{"formula": "amorphous SiO2 with 4.1 OH per nm²", "case": "C atom (in a molecule with no bond to the surface; bonded to 3 H and C) of intact adsorbed acetic acid, coverage 0.69 per nm²", "xc": "r2SCAN+rVV10", "remark": "one small patch, and a learned potential made the glass; the surface is metastable, as it has a lower form", "carbon–hydrogen bond length [angstrom]": 1.09, "bonded C–C distance [angstrom]": 1.49, "height relative to the topmost heavy atom of the surface before adsorption [angstrom]": -0.7}
{"formula": "Ir(111), with a quarter layer of O in fcc hollows (2×2)", "case": "C atom (bonded to H, 2 C and Pt, and to Ir of the surface) of intact adsorbed Pt(MeCp)Me3, coverage 0.98 per nm²", "xc": "r2SCAN+rVV10", "carbon–hydrogen bond length [angstrom]": 1.10, "bonded C–C distance [angstrom]": 1.47, "carbon–platinum bond length [angstrom]": 2.42, "C–Ir bond length to the surface [angstrom]": 2.26, "height relative to the topmost heavy atom of the surface before adsorption [angstrom]": 1.1}
{"formula": "O-covered Mo(110) (0.50 ML, threefold sites, 2×1)", "case": "C atom (in C6H8Ru; bonded to H, 2 C and Ru; one of 4 alike) of reacted (benzene)(1,3-cyclohexadiene)ruthenium (split into C6H8Ru (on Mo and O) and C6H6 (with no bond to the surface)), θ = 0.89 nm⁻²", "xc": "r2SCAN+rVV10", "remark": "other products may be lower", "carbon–hydrogen bond length [angstrom]": 1.08, "bonded C–C distance [angstrom]": 1.42, "carbon–ruthenium bond length [angstrom]": 2.17, "height relative to the topmost heavy atom of the surface before adsorption [angstrom]": 2.3}
{"formula": "Ru(0001), with a quarter layer of O in hcp hollows (2×2)", "case": "C atom (bonded to 3 H and Ga; C-Ga 1.97 Å; one of 2 alike) of intact adsorbed GaMe3, coverage 0.99 per nm²", "xc": "r2SCAN+rVV10", "remark": "at best metastable, as a reacted form is lower", "carbon–hydrogen bond length [angstrom]": 1.09, "height relative to the topmost heavy atom of the surface before adsorption [angstrom]": 2.5}
{"formula": "clean monoclinic HfO2(001) surface", "case": "C atom (in C2H5S; bonded to 2 H, C and S) of reacted EtSH (split into C2H5S (on Hf) and H (on O)), θ = 0.95 nm⁻²", "xc": "r2SCAN+rVV10", "remark": "the surface is metastable, as it has a lower form; other products may be lower", "carbon–hydrogen bond length [angstrom]": 1.09, "bonded C–C distance [angstrom]": 1.52, "carbon–sulfur bond length [angstrom]": 1.83, "height relative to the topmost heavy atom of the surface before adsorption [angstrom]": 2.1}
{"formula": "bare α-Al2O3(0001)", "case": "C atom (in CH3Al; bonded to 3 H and Al) of reacted AlHMe2 (split into CH3Al (on O), H (on Al) and CH3 (on Al)), coverage 0.73 per nm²", "xc": "r2SCAN+rVV10", "remark": "other products may be lower", "carbon–hydrogen bond length [angstrom]": 1.09, "carbon–aluminum bond length [angstrom]": 1.92, "height relative to the topmost heavy atom of the surface before adsorption [angstrom]": 2.9}
{"formula": "p(2×2) asymmetric-dimer reconstruction of clean Si(100)", "case": "C atom (bonded to 3 H and C) of intact adsorbed Pt(MeCp)Me3, θ = 0.85 nm⁻²", "xc": "r2SCAN+rVV10", "remark": "partly dissociated, with a bond stretched by over 18%; at best metastable, as a reacted form is lower", "carbon–hydrogen bond length [angstrom]": 1.09, "bonded C–C distance [angstrom]": 1.49, "height relative to the topmost heavy atom of the surface before adsorption [angstrom]": 3.6}
{"formula": "bare Cu(111)", "case": "C atom (in C6H6N; bonded to H and 2 C, and to Cu of the surface) of the adsorbed product of the step aniline → NHPh* + H* (aniline dissociates at a bond to H), coverage 1.14 per nm²", "xc": "r2SCAN+rVV10", "remark": "the product may have lower forms", "carbon–hydrogen bond length [angstrom]": 1.09, "shortest C–C bond length [angstrom]": 1.40, "longest C-C bond distance [angstrom]": 1.41, "C–Cu bond length to the surface [angstrom]": 2.39, "height relative to the topmost heavy atom of the surface before adsorption [angstrom]": 2.3}
{"formula": "bare W(110)", "case": "C atom (in C2H6Si; bonded to 3 H and Si) of the adsorbed product of the step SiMe3* → SiMe2* + Me* (earlier: SiMe3(NMe2) dissociates at its bond to NMe2), coverage 0.88 per nm²", "xc": "r2SCAN+rVV10", "remark": "the product may have lower forms", "carbon–hydrogen bond length [angstrom]": 1.09, "carbon–silicon bond length [angstrom]": 1.89, "height relative to the topmost heavy atom of the surface before adsorption [angstrom]": 3.6}
{"formula": "a-Si3N4 with 4.3 NH2/nm² and 4.3 NH/nm²", "case": "C atom (bonded to 3 H and N; C-N 1.48 Å; one of 7 alike) of intact adsorbed Hf(NMe2)4, θ = 0.86 nm⁻²", "xc": "r2SCAN+rVV10", "remark": "one small patch, and a learned potential made the glass; the surface is metastable, as it has a lower form; a bond of the surface opens", "carbon–hydrogen bond length [angstrom]": 1.09, "height relative to the topmost heavy atom of the surface before adsorption [angstrom]": 0.8}
{"formula": "clean Co(0001)", "case": "C atom (in C3H7ClSi; bonded to 2 H, C and Si) of reacted Si(nPr)Cl3 (split into C3H7ClSi (on Co) and 2 × Cl (on Co)), θ = 1.19 nm⁻²", "xc": "r2SCAN+rVV10", "remark": "other products may be lower", "carbon–hydrogen bond length [angstrom]": 1.10, "bonded C–C distance [angstrom]": 1.53, "carbon–silicon bond length [angstrom]": 1.87, "height relative to the topmost heavy atom of the surface before adsorption [angstrom]": 3.4}